DFT results

[DD-r2SCANH] CsLaTe2 (R-3m), bismuth atom occupying a tellurium lattice site (BiTe), 1/14 substitution (remark: doubtful): theoretical widest gap near the Fermi level = 1.218 eV, theoretical gap between filled and empty levels = 1.218 eV
[HSE06 hybrid DFT] CdAs2 (I4122), Bi substituting for As, 25% Bi: theoretical widest gap near the Fermi level = 0.582 eV, theoretical gap between filled and empty levels = 0.582 eV [observed: undoped CdAs2 (tetragonal, I4122): band gap 1.0 eV]
[HSE06+D3(BJ)] GaAlTeSe (P3m1): theoretical widest gap near the Fermi level = 1.399 eV, theoretical gap between filled and empty levels = 1.399 eV
[HSE06 hybrid DFT] K2MgC2O6 (R-3m): theoretical widest gap near the Fermi level = 6.181 eV, theoretical gap between filled and empty levels = 6.181 eV
[r2SCAN+D3(BJ)-ATM] Sr2Bi2O5 (P21/m), Zn substituting for Bi (site 2 of 2), 1 in 8: theoretical widest gap near the Fermi level = 2.425 eV, theoretical gap between filled and empty levels = 0.482 eV
[RS-DDH] strontium orthovanadate (Sr3V2O8) (R-3m), bismuth atom occupying a vanadium lattice site (Bi_V), 1/4 substitution: theoretical widest gap near the Fermi level = 4.496 eV, theoretical gap between filled and empty levels = 4.496 eV [observed: undoped Sr3V2O8 (rhombohedral, R-3m): optical gap 3.85 eV (fundamental absorption boundary, optical absorption)]
[HSE06 hybrid DFT] InK2O4Tl (P2/m), gallium atom occupying a thallium lattice site (GaTl), 1/6 substitution: theoretical widest gap near the Fermi level = 2.719 eV, theoretical gap between filled and empty levels = 2.719 eV
[DD-r2SCANH] BFKO4P (Cc): theoretical widest gap near the Fermi level = 11.10 eV, theoretical gap between filled and empty levels = 11.10 eV
[DFT (PBEsol)] LaS4Tl2Y (P2/m), neutral lanthanum on the thallium site (LaTl) (site 1 of 2), periodic cell with 32 atoms: theoretical widest gap near the Fermi level = 1.192 eV, theoretical gap between filled and empty levels = 0.000 eV
[Hartree-Fock] calcium hafnate (CaHfO3) (Imma), neutral hafnium vacancy (VHf), periodic cell with 30 atoms (remark: doubtful): theoretical widest gap near the Fermi level = 9.229 eV, theoretical gap between filled and empty levels = 9.229 eV
[HSE06 hybrid DFT] rhombohedral Al4C3 (R-3m): theoretical widest gap near the Fermi level = 2.156 eV, theoretical gap between filled and empty levels = 2.156 eV [observed: band gap 3.0 eV (approximate value)]
[DFT (PBEsol)] Hg3MgS4 (P-43m), phosphorus atom occupying a sulfur lattice site (PS), 1/32 substitution: theoretical widest gap near the Fermi level = 0.321 eV, theoretical gap between filled and empty levels = 0.000 eV